crystal	space group	expt.	functional	remark	result
ZnHfN2	P3m1, #156	-	r²SCAN	-	Psp 61.8 μC/cm²; barrier height for polarisation switching, upper bound 87.4 meV/atom; upper bound to the double-well depth of the polar distortion 87.4 meV/atom; upper bound on the theoretical polarization switching field 31.2 MV/cm; energy difference ΔE (non-polar reference minus polar structure) 87.4 meV/atom
CdBeO2	Pna21, #33	-	r²SCAN	-	Psp 90.6 μC/cm²; barrier height for polarisation switching, upper bound 148 meV/atom; upper bound to the double-well depth of the polar distortion 148 meV/atom; upper bound on the theoretical polarization switching field 45.2 MV/cm; energy difference ΔE (non-polar reference minus polar structure) 148 meV/atom
Ag2GaSbS4	Pmn21, #31	-	r²SCAN	-	Psp 53.9 μC/cm²; barrier height for polarisation switching, upper bound 84.9 meV/atom; upper bound to the double-well depth of the polar distortion 84.9 meV/atom; upper bound on the theoretical polarization switching field 22.6 MV/cm; energy difference ΔE (non-polar reference minus polar structure) 84.9 meV/atom
ZnAlON	Pca21, #29	-	r²SCAN	-	Psp 108 μC/cm²; barrier height for polarisation switching, upper bound 135 meV/atom; upper bound to the double-well depth of the polar distortion 135 meV/atom; upper bound on the theoretical polarization switching field 38.5 MV/cm; energy difference ΔE (non-polar reference minus polar structure) 135 meV/atom
SrAl2O4 (strontium monoaluminate)	C2, #5	-	r²SCAN	-	Psp 4.8 μC/cm²; barrier height for polarisation switching, upper bound 28.0 meV/atom; upper bound to the double-well depth of the polar distortion 28.0 meV/atom; upper bound on the theoretical polarization switching field 135 MV/cm; energy difference ΔE (non-polar reference minus polar structure) 28.0 meV/atom
ordered W0.75Mo0.25S2	P-6m2, #187	-	r²SCAN+rVV10	-	Psp 0.0 μC/cm²
K2ZnCl4 (dipotassium tetrachlorozincate)	Pna21, #33	-	r²SCAN+rVV10	-	Psp 0.4 μC/cm²; barrier height for polarisation switching, upper bound 0.0 meV/atom; upper bound to the double-well depth of the polar distortion 0.0 meV/atom; energy difference ΔE (non-polar reference minus polar structure) 0.0 meV/atom
MgCo5(P2O7)4	P-1, #2	-	r²SCAN+U	-	Psp 0.0 μC/cm²
Ta2O5 (ditantalum pentoxide)	Cm, #8	-	r²SCAN	-	Psp 36.2 μC/cm²; barrier height for polarisation switching, upper bound 43.7 meV/atom; upper bound to the double-well depth of the polar distortion 43.7 meV/atom; upper bound on the theoretical polarization switching field 38.0 MV/cm; energy difference ΔE (non-polar reference minus polar structure) 43.7 meV/atom
Mn2TiSnO6	R3, #146	-	r²SCAN+U	-	Psp 63.0 μC/cm²; barrier height for polarisation switching, upper bound 26.2 meV/atom; upper bound to the double-well depth of the polar distortion 26.2 meV/atom; upper bound on the theoretical polarization switching field 16.4 MV/cm; energy difference ΔE (non-polar reference minus polar structure) 26.2 meV/atom
GdInO3 (gadolinium indate)	P63cm, #185	-	r²SCAN	-	Psp 7.9 μC/cm²; barrier height for polarisation switching, upper bound 19.6 meV/atom; upper bound to the double-well depth of the polar distortion 19.6 meV/atom; upper bound on the theoretical polarization switching field 42.4 MV/cm; energy difference ΔE (non-polar reference minus polar structure) 19.6 meV/atom
Sr3WN4	Pmn21, #31	-	r²SCAN	-	Psp 69.3 μC/cm²; barrier height for polarisation switching, upper bound 234 meV/atom; upper bound to the double-well depth of the polar distortion 234 meV/atom; upper bound on the theoretical polarization switching field 51.8 MV/cm; energy difference ΔE (non-polar reference minus polar structure) 234 meV/atom
wurtzite cadmium(II) selenide	P63mc, #186	-	r²SCAN+rVV10	-	Psp 48.9 μC/cm²; barrier height for polarisation switching, upper bound 87.4 meV/atom; upper bound to the double-well depth of the polar distortion 87.4 meV/atom; upper bound on the theoretical polarization switching field 25.0 MV/cm; energy difference ΔE (non-polar reference minus polar structure) 87.4 meV/atom
Bi3HfNbO9	P21, #4	-	r²SCAN	-	Psp 54.6 μC/cm²; barrier height for polarisation switching, upper bound 30.6 meV/atom; upper bound to the double-well depth of the polar distortion 30.6 meV/atom; upper bound on the theoretical polarization switching field 9.7 MV/cm; energy difference ΔE (non-polar reference minus polar structure) 30.6 meV/atom
BaNiF4 (barium nickel tetrafluoride)	Cmc21, #36	spontaneous polarisation = 6.7 μC/cm²	r²SCAN+U	-	Psp 8.0 μC/cm²; barrier height for polarisation switching, upper bound 8.3 meV/atom; upper bound to the double-well depth of the polar distortion 8.3 meV/atom; upper bound on the theoretical polarization switching field 19.2 MV/cm; energy difference ΔE (non-polar reference minus polar structure) 8.3 meV/atom
Bi2CrO6	Aea2, #41	-	r²SCAN	-	Psp 20.3 μC/cm²; barrier height for polarisation switching, upper bound 0.2 meV/atom; upper bound to the double-well depth of the polar distortion 0.2 meV/atom; energy difference ΔE (non-polar reference minus polar structure) 0.2 meV/atom
Sr2GaAlS5	Cmc21, #36	-	r²SCAN	-	Psp 38.1 μC/cm²; barrier height for polarisation switching, upper bound 155 meV/atom; upper bound to the double-well depth of the polar distortion 155 meV/atom; upper bound on the theoretical polarization switching field 68.0 MV/cm; energy difference ΔE (non-polar reference minus polar structure) 155 meV/atom
rhombohedral BiAlO3	R3c, #161	-	r²SCAN	-	Psp 93.0 μC/cm²; barrier height for polarisation switching, upper bound 29.3 meV/atom; upper bound to the double-well depth of the polar distortion 29.3 meV/atom; upper bound on the theoretical polarization switching field 6.9 MV/cm; energy difference ΔE (non-polar reference minus polar structure) 29.3 meV/atom
CuCrHfS4	Imma, #74	-	r²SCAN	-	Psp 0.0 μC/cm²
Ba2SnOF6	Cc	-	r²SCAN	-	Psp 29.9 μC/cm²; barrier height for polarisation switching, upper bound 104 meV/atom; upper bound to the double-well depth of the polar distortion 25.8 meV/atom; upper bound on the theoretical polarization switching field 101 MV/cm; energy difference ΔE (non-polar reference minus polar structure) 96.1 meV/atom
KYb2F7	Cmmm, #65	-	r²SCAN	-	Psp 0.0 μC/cm²
C2H8BiGeNS4	P21, #4	-	r²SCAN+rVV10	-	Psp 21.3 μC/cm²; barrier height for polarisation switching, upper bound 4.6 meV/atom; upper bound to the double-well depth of the polar distortion 4.6 meV/atom; upper bound on the theoretical polarization switching field 6.2 MV/cm; energy difference ΔE (non-polar reference minus polar structure) 4.6 meV/atom
Na2CdSnS4	I-4	-	r²SCAN+rVV10	-	Psp 0.0 μC/cm²
Ba2HoInSe5	Cmc21	-	r²SCAN+rVV10	4f levels left out	Psp 27.8 μC/cm²; barrier height for polarisation switching, upper bound 153 meV/atom; upper bound to the double-well depth of the polar distortion 153 meV/atom; upper bound on the theoretical polarization switching field 71.4 MV/cm; energy difference ΔE (non-polar reference minus polar structure) 153 meV/atom